First-principles data

r2SCAN on r2SCAN+rVV10 geometries gives lanthanum replacing hafnium paired with a vacancy of oxygen at the 180-degree domain wall on (100) in polar orthorhombic (Pca21) HfO$_2$ (with the tetragonal pattern reversed and the polar layers in register, charge +1, defect at (0, 0, 0) and (0.25, -0.25, -0.25) of the non-polar parent's cell, 3-fold O site, one defect per 51 Å² of wall) (remark: not checked against measurements; uncorrected for its images' field, which can attract the wall) a magnitude of the defect energy difference between the two domains of 0.225 eV.
HSE06 on r2SCAN+rVV10 geometries gives yttrium replacing hafnium paired with a vacancy of oxygen at the 180-degree domain wall on (010) in polar orthorhombic (Pca21) Hf$_{0.5}$Zr$_{0.5}$O$_2$ (tetragonal pattern maintained, in-register polar layers, cation planes alternating along the c axis, defect charge +1, sites (0, 0, 0) and (0.25, -0.25, -0.25) in nonpolar parent coordinates, O site with CN = 3, DW area per defect 53 Å²) (remark: not checked against measurements; uncorrected for its images' field, which can attract the wall; the defect changes its form as the wall passes) a magnitude of the defect energy difference between the two domains of 0.050 eV.